Calculated properties

Ba3AgZn2 (space group P4/mmm)
functional: DFT (r2SCAN)
shear modulus: 14.0 GPa
Young's modulus: 35.0 GPa
Poisson ratio: 0.25
density: 5.29 g/cm³
hydrostatic bulk modulus: 23.3 GPa
universal anisotropy index: 0.06

YPd6In (space group P4/mmm, #123)
functional: DFT (r2SCAN)
electrons per atom (filled shells, Y 4d): 2.0
band centre from the Fermi level (filled shells, Y 4d): -2.57 eV
electrons per atom (filled shells, Pd 4d): 9.3
band centre from the Fermi level (filled shells, Pd 4d): -2.44 eV
electrons per atom (filled shells, In 5s): 1.2
band centre from the Fermi level (filled shells, In 5s): -5.47 eV

SrCaMgSi2O7 (space group P2_1, #4)
functional: DFT (r2SCAN)
mean Bader charge (Sr): 1.67 e
mean Bader charge (Ca): 1.66 e
mean Bader charge (Mg): 1.75 e
mean Bader charge (Si): 3.30 e
mean Bader charge (O): -1.67 e

BaNi2Cu3 (space group Cmcm, #63)
functional: DFT (r2SCAN)
width of hyperbolic range: 0.00 eV
mean interband ε2 from 800 to 2500 nm: 37

CsScGeS4 (space group P2_1/m, #11)
functional: r2SCAN+rVV10
energy above hull: 36 meV/atom
cohesive energy: 4.42 eV/atom
density: 3.48 g/cm³

Sc2Mg2AgAu2Zn (space group P-4m2, #115)
functional: DFT (r2SCAN)
states at Fermi level with spin-orbit coupling: 0.52 per eV per atom

LaNb6Sn6 (space group Immm, #71)
functional: DFT (r2SCAN)
calculated band gap: 0.00 eV

Sc2Pt9Zn (space group P4/mmm, #123)
functional: DFT (r2SCAN)
shear modulus: 90.4 GPa
Young's modulus: 239 GPa
Poisson ratio: 0.32
density: 17.1 g/cm³
hydrostatic bulk modulus: 223 GPa
universal anisotropy index: 0.32

SrAuAl (space group P2_13, #198)
functional: DFT (r2SCAN)
shear modulus: 17.3 GPa
Young's modulus: 47.0 GPa
Poisson ratio: 0.36
density: 6.50 g/cm³
hydrostatic bulk modulus: 55.2 GPa
universal anisotropy index: 0.61

BaSc4Al5 (space group P4/mmm, #123)
functional: DFT (r2SCAN)
interband ε2 (0.5 eV): 28
interband ε2 (0.75 eV): 26
interband ε2 (1 eV): 28
interband ε2 (1.25 eV): 31
interband ε2 (1.5 eV): 29
interband ε2 (2 eV): 24

Zr13S24 (space group P-1, #2)
functional: DFT (r2SCAN)
mean Bader basin volume (Zr): 12.7 Å³
mean Bader basin volume (S): 28.6 Å³

CsCuS (space group Cmcm, #63)
functional: r2SCAN+rVV10
electron mass (along c): 0.18 m_e
electron mass (along a): 0.89 m_e
electron mass (along b): 0.98 m_e

CsRb2TiCl6 (space group Pmmn, #59)
functional: r2SCAN+U+rVV10
nearest neighbours (Ti–Cl): 2.41 Å
nearest neighbours (Rb–Cl): 3.21 Å
nearest neighbours (Cs–Cl): 3.32 Å

TaCrMn4 (space group F-43m, #216)
functional: DFT (r2SCAN)
reflectance (450 nm): 56 %
reflectance (550 nm): 58 %
reflectance (633 nm): 57 %
reflectance (650 nm): 57 %

Ba2AuIn3Ga4 (space group P-4m2)
functional: DFT (r2SCAN)
reflectance (450 nm): 56 %
reflectance (550 nm): 59 %
reflectance (633 nm): 59 %
reflectance (650 nm): 59 %

TlBS3 (space group Cc, #9)
functional: DFT (r2SCAN)
calculated least direct gap: 2.37 eV
calculated band gap with spin-orbit coupling: 1.79 eV

Sr3NiPtO6 (space group R-3c)
functional: r2SCAN+U
other spins edge below the valence band top: 0.14 eV
other spins edge above the conduction band bottom: 0.21 eV

MoRhIr2 (space group Amm2)
functional: DFT (r2SCAN)
field gradient Vzz (Rh): -1.45 ×10²¹ V/m²
field gradient's asymmetry (Rh): 0.52

C9H4FeN2O4 (space group P21/c)
functional: r2SCAN+rVV10
electron mass (along b): 5.2 m_e
electron mass (at 15° from a): 46 m_e

TlVHCl6 (space group P1, #1)
functional: r2SCAN+SOC
orbital moments (spins along [1 −0.95 0.13], V): -0.011 μB
orbital moments (spins along [−0.37 0.27 1], V): -0.022 μB

Pd3Cu2As (space group Cmmm, #65)
functional: DFT (r2SCAN)
electrons per atom (filled shells, Pd 4d): 9.3
band centre from the Fermi level (filled shells, Pd 4d): -3.20 eV
electrons per atom (filled shells, Cu 3d): 9.8
band centre from the Fermi level (filled shells, Cu 3d): -2.38 eV
electrons per atom (filled shells, As 4s): 1.7
band centre from the Fermi level (filled shells, As 4s): -11.37 eV

La6As3P2Te (space group C2/m, #12)
functional: r2SCAN+rVV10
states at the Fermi level per eV per atom of its element (La 5d): 0.31
states at the Fermi level per eV per atom of its element (La 4f): 0.036
states at the Fermi level per eV per atom of its element (As 4s): 0.001
states at the Fermi level per eV per atom of its element (As 4p): 0.052
states at the Fermi level per eV per atom of its element (P 3p): 0.049
states at the Fermi level per eV per atom of its element (Te 5s): 0.001

C14H23NO2 (space group P-1)
functional: r2SCAN+rVV10
calculated least direct gap: 4.44 eV

Sc2Ni2Ga (space group Cmmm)
functional: DFT (r2SCAN)
nearest neighbours (Ni–Ni): 2.37 Å
nearest neighbours (Ni–Ga): 2.52 Å
nearest neighbours (Sc–Ni): 2.61 Å

LiZrPdAl (space group F-43m, #216)
functional: DFT (r2SCAN)
volume: 15.9 Å³/atom

U(P2S6)2 (space group I4_1/a, #88)
functional: r2SCAN+rVV10
other spins edge below the valence band top: 0.64 eV
other spins edge above the conduction band bottom: 0.83 eV

Ba2YCoO5 (space group P2_1/c, #14)
functional: r2SCAN+U
mean electron mass: 22.00 m_e

BaCa4Zn2 (space group Cmmm, #65)
functional: DFT (r2SCAN)
colour CIELAB (L*): 83
colour CIELAB (a*): -1
colour CIELAB (b*): 12
colour CIELAB (C*): 12

TlCrPuO6 (space group P-31c, #163)
functional: DFT (r2SCAN)
electron mass (in the ab plane): 27 m_e
electron mass (along c): 19 m_e

Ca2PdPt4Sn3 (space group P-4m2)
functional: DFT (r2SCAN)
interband ε2 (0.5 eV): 90
interband ε2 (0.75 eV): 50
interband ε2 (1 eV): 31
interband ε2 (1.25 eV): 24
interband ε2 (1.5 eV): 21
interband ε2 (2 eV): 14

monoclinic Ba2BiTaO6
functional: DFT (r2SCAN)
mean Bader basin volume (Ba): 23.3 Å³
mean Bader basin volume (Bi): 16.8 Å³
mean Bader basin volume (Ta): 9.0 Å³
mean Bader basin volume (O): 14.2 Å³

ScHfNi2 (space group Fm-3m, #225)
functional: DFT (r2SCAN)
remark: metallic, and in good metals electrons carry most of the heat
bulk over shear modulus: 2.73
longitudinal sound speed: 4.82 km/s
transverse sound speed: 2.39 km/s
mean sound speed: 2.68 km/s
Debye temperature: 319 K
minimum lattice thermal conductivity: 0.85 W/(m K)